Computed values

Compound	Case	Functional	Remark	Result
wurtzite-type AlN with zinc substituted on 33.3% and vanadium on 16.7% of the cation sites	cell relaxed to zero stress, single Al$_{24}$Zn$_{16}$V$_{8}$N$_{48}$ SQS, lowest-energy polarization inversion path found with no imposed uniformity, 48 f.u.	r2SCAN	not checked against measurements	polarization reversal barrier 45.4 meV per formula unit
4H-SiC	($\mathrm{B_{C}}$ + $\mathrm{O_{i}}$) complex, 4H polytype, charge +2, spin 1/2, on the quasi-cubic site of C, about Cs symmetry, nucleus: Si with 4 C at 1.85 to 1.89 Å, 4.46 Å from the atom with the most spin, mean of 2 alike	DD-PBE0 on HSE06 geometries	-	net unpaired spin inside the atomic Voronoi polyhedron 0.010 electrons
the reaction Ru(C2H5)Cp(CO)2* → RuCp(CO)2* + C2H5* on Ru(0001)	-	r²SCAN+rVV10//rev-vdW-DF2	this method puts whole depositions too far uphill	ΔE$_{rxn}$ (species adsorbed separately) -1.28 eV
gas-phase reaction WMe6 + NH3 → WMe5(NH2) + CH4	-	ωB97M-V//PBE0-D3(BJ)	not checked against measurements	enthalpy of reaction at 298 K -90.9 kJ mol⁻¹; G(products) − G(reactants) at 298 K and 1 bar -92 kJ mol⁻¹; G(products) − G(reactants) at 500 K and 1 bar -92 kJ mol⁻¹; G(products) − G(reactants) at 700 K and 1 bar -92 kJ mol⁻¹
Ge–Si bond cleavage in Ge(SiH$_{3}$)(OH)$_{2}$-SiH$_{3}$ (SiGe cluster model) by HF$_{2}$⁻ and NH$_{4}$⁺ in aqueous solution	associative route in 1 M pre-associated etchant with 3 extra explicit solvent waters	r²SCAN-D4/SMD//B3LYP-D4	this method missed its lab check	Gibbs free energy of the product complex relative to the separated reactants at 25 °C -23.8 kJ mol⁻¹
bare (110) face of tungsten	reaction HfCl4 → HfCl3* + Cl* at a full inhibitor layer of hexafluoroacetylacetone (enol) (bound by Hhfac → C5HO2F6* + ½ H2; 2.0 per nm²), A = 1.48 nm², P = 10 Pa	transition-state theory on optB88-vdW//r²SCAN+rVV10	not checked against measurements; an unconfirmed saddle; the product can fall back, so it assumes a further step that takes 1 s; with estimated vibrations	log10 of the net turnover frequency in s⁻¹ at 150 °C, neglecting competing reactions -0.2; log10 of the net turnover frequency in s⁻¹ at 250 °C, neglecting competing reactions -2.8; log10 of the net turnover frequency in s⁻¹ at 350 °C, neglecting competing reactions -4.6
amorphous InGaZnO$_{4}$	In atom (neighbours O at 2.04, 2.11 and 2.12 Å; H at 1.71 Å; nearest metal In at 3.23 Å; 1.71 Å from the defect) at an O vacancy holding one H (charge -1; as H on metal; the missing O was bonded to 3 In and 1 Zn; nearest metals Zn at 1.6 Å, In at 1.9 Å, In at 2.4 Å, In at 2.4 Å and Ga at 3.5 Å)	HSE06 on r²SCAN geometries	such values missed their lab check, which had only other elements; a learned potential made the glass; metals trap two of the electrons, and in HSE06 such forms are almost never as stable as charge +1	quadrupole coupling constant C_Q of ¹¹⁵In -422 MHz; EFG asymmetry parameter η 0.62
gas-phase dissociative ionization e⁻ + InCl2(SMe) → InCl(SMe)⁺ + Cl + 2 e⁻	-	r²SCAN-D4//ωB97X-D3(BJ)	not checked against measurements	thermodynamic threshold energy at 0 K 11.19 eV
the aqueous cleavage of the Si-O bond of Si(OSi(OH)3)(OH)2-OSi(OH)3 (a cluster model of SiO2) by water	3 further explicit waters, in pure water, associative path	ωB97M-V/SMD//B3LYP-D4	this method missed its lab check; in ωB97M-V/SMD it lies below a neighboring minimum, so is no barrier from that side; a structure keeps a stray imaginary mode	free energy at 25 °C of the third activated complex (cleavage of the Si-O bond) with the separated reactants taken as zero 65.4 kJ mol⁻¹
V_Se defect in a suspended 1T-PtSe$_{2}$ monolayer	-	HSE06	depends on the cell's size; a hybrid suits the metal reservoir poorly; not checked against measurements	energy of formation when neutral, from solid selenium 2.09 eV; energy of formation when neutral, platinum-rich environment 1.31 eV; energy of formation when neutral, selenium-rich environment 2.09 eV
OH-terminated α-cristobalite SiO$_{2}$(101) bearing 4.9 single Si–OH groups per square nanometer	C atom (in a molecule with no bond to the surface; bonded to 3 H and Si; one of 6 alike) of intact adsorbed SiMe3(NHSiMe3), at a coverage of 0.61/nm²	r²SCAN+rVV10	-	interatomic distance between bonded C and H atoms 1.09 Å; interatomic distance between bonded C and Si atoms 1.86 Å; vertical distance above the highest heavy atom of the adsorbate-free surface 1.7 Å
Ir	Re–vacancy pair moving on the Ir sublattice, path: the lowest for long-range travel	r2SCAN	a rival form or path lies close; the same calculation in PBEsol missed its lab check	pressure derivative of the migration barrier, dE_m/dP 3.9 Å^3; biaxial strain sensitivity of the activation energy for migration, (111) plane, tension positive, signed minimum over orientations -167 meV/%; biaxial strain sensitivity of the activation energy for migration, (111) plane, tension positive, signed maximum over orientations -107 meV/%; min. dE_m/dε over orientations (uniaxial stress ∥ [100], tensile ε > 0) -194 meV/%; maximum strain derivative of the migration barrier over orientations, uniaxial stress along [100] (tensile strain positive) 36 meV/%